{"compound": "MgHfN2(10-10) slab", "space_group": "R-3m", "system": "film 3.7 angstroms in thickness", "method": "DFT-HSE06", "ionization potential [eV]": 4.22}